ordered Al0.5Ga0.5N [R-3m, no. 166], (10-10)-oriented surface, 5.1 Å film
functional: DFT-PBE
workfunction: 4.01 eV

GaAl2 [C2/m, no. 12], (001)-oriented surface, 4.7 Å film
functional: DFT-PBE
workfunction: 4.27 eV

WC-type VN [P-6m2, no. 187], (11-20)-oriented surface, 8.1 Å film
functional: DFT-PBEsol
workfunction: 4.15 eV
experimental value: VN (Fm-3m): work function = 3.56 eV

α-ThSi2-type LaSi2 [I41/amd, no. 141], (100)-oriented surface, 6.4 Å film
functional: r2SCAN+SOC
workfunction: 3.51 eV

ScRu, (110) film, about 9 Å thick, with Zr for the outermost Sc
functional: PBE+SOC
workfunction: 4.17 eV

L10 NiPd [P4/mmm], (110) surface, 7.5 Å film
functional: DFT (r2SCAN)
workfunction: 4.86 eV

CuSn4 [Ccce, no. 68], (110)-oriented surface, 8.3 Å film
functional: DFT-PBEsol
workfunction: 4.12 eV

GeSb2Se4, I substituting for Se (site 4 of 4) in a sheet, 1 in 16
functional: r2SCAN+rVV10
remark: doubtful
workfunction: 4.76 eV

ordered Ta0.5Nb0.5N [Imm2, no. 44], (100)-oriented surface, 4.4 Å film
functional: DFT-PBEsol
workfunction: 4.05 eV

TiMoGe2Si2 [C2, no. 5], (100)-oriented surface, 8.4 Å film
functional: optB86b-vdW
workfunction: 4.54 eV

Zr2NC [R-3m], (11-20) surface, 9.8 Å film
functional: DFT-PBEsol
workfunction: 3.15 eV

TiNbN2 [P3m1, no. 156], (11-20)-oriented surface, 6.4 Å film
functional: DFT-PBE
workfunction: 3.43 eV

α-MoSi2 [I4/mmm, no. 139], (001)-oriented surface, 7.9 Å film
functional: DFT (LDA)
workfunction: 4.63 eV
experimental value: MoSi2 (I4/mmm): work function = 4.73 eV

ordered Hf0.5Zr0.5S1.5Te0.5 [Cm, no. 8], nanosheet, 1 layer
functional: DFT (LDA)
remark: doubtful
workfunction: 5.31 eV

AuCuSnBi [P3m1], (11-20) surface, 6.7 Å film
functional: DFT-PBE
workfunction: 4.43 eV

FeB-type HfSi, (001)-oriented surface, 10.4 Å film
functional: revPBE
workfunction: 3.92 eV